{"compound": "Pb2HgCrO6", "space_group": "P21/m", "method": "r2SCAN meta-GGA", "formation energy from the elements [eV atom⁻¹]": -1.4}
{"compound": "BaMgSi₂O₆", "space_group": "I4/mmm, No. 139", "system": "ISPIN = 1", "method": "r2SCAN+rVV10", "calculated density [g/cm^3]": 3.76, "E_coh per atom [eV atom⁻¹]": 6.18}
{"compound": "Fe₅Rh₂Ga", "space_group": "I-4m2, No. 119", "method": "r2SCAN meta-GGA", "formation energy from the elements [eV atom⁻¹]": -0.2}
{"compound": "ZrCr₂H₄", "space_group": "I4₁/a, No. 88", "method": "r2SCAN meta-GGA", "calculated density [g/cm^3]": 5.46, "formation energy with respect to competing phases [meV atom⁻¹]": 52, "E_coh per atom [eV atom⁻¹]": 3.36, "electronic density of states at the Fermi level N(E_F) [per eV per atom]": 0.26}
{"compound": "LiBiO2", "space_group": "Ibam", "method": "DFT (PBE)", "formation energy from the elements [eV atom⁻¹]": -1.5}
{"compound": "K₅Co₂S₆", "space_group": "Cm, No. 8", "method": "r2SCAN meta-GGA", "maximum on-site magnetic moment [Bohr magnetons]": 2.63, "net magnetization [T]": 0.00, "min(E_non-FM) − E_FM [meV per magnetic atom]": -25}
{"compound": "CdMn₂O₃", "space_group": "Immm, No. 71", "method": "DFT (HSE06)", "bandgap of the HSE06 calculation used as input to G0W0 [eV]": 1.41}
{"compound": "YBiCl6", "space_group": "P-3", "method": "r2SCAN+D4", "net magnetic moment μ [Bohr magnetons per atom]": 0.0}
{"compound": "MgCrAs₂", "space_group": "P-3m1, No. 164", "method": "r2SCAN meta-GGA", "maximum on-site magnetic moment [Bohr magnetons]": 2.78, "net magnetization [T]": 0.40, "absolute DOS spin polarization at E_F [%]": 34, "min(E_non-FM) − E_FM [meV per magnetic atom]": 7}
{"compound": "NaAlS₂", "space_group": "R-3m, No. 166", "method": "a learned potential, at 300 K with vibrations, on a structure that the potential relaxed and DFT didn't", "V(300 K) from an ML potential including phonons [A^3/atom]": 17.89}
{"compound": "CaTiGeO5", "space_group": "C2/c", "method": "r2SCAN meta-GGA", "shear modulus G [GPa]": 37, "Young's modulus E [GPa]": 101}
{"compound": "Li5TmOs2Al2", "space_group": "R-3m", "method": "DFT (PBE)", "cell volume per atom [A^3/atom]": 17}
{"compound": "Sr₂CaF₆", "space_group": "P-3m1, No. 164", "method": "r2SCAN meta-GGA", "formation energy from the elements [eV atom⁻¹]": -4.2}
{"compound": "BaIn₂Te₄", "space_group": "I422, No. 97", "method": "HSEsol", "formation energy from the elements [eV atom⁻¹]": -0.9}
{"compound": "Np₃Pd₂BiAs₂", "space_group": "R-3m, No. 166", "method": "DFT (PBE)", "calculated density [g/cm^3]": 11.21, "formation energy with respect to competing phases [meV atom⁻¹]": 48, "E_coh per atom [eV atom⁻¹]": 4.39, "electronic density of states at the Fermi level N(E_F) [per eV per atom]": 0.94}
{"compound": "Mn₂CoGe₂", "space_group": "Pmma, No. 51", "method": "r2SCAN meta-GGA", "calculated density [g/cm^3]": 7.29, "formation energy with respect to competing phases [meV atom⁻¹]": 34, "E_coh per atom [eV atom⁻¹]": 3.96, "electronic density of states at the Fermi level N(E_F) [per eV per atom]": 0.42}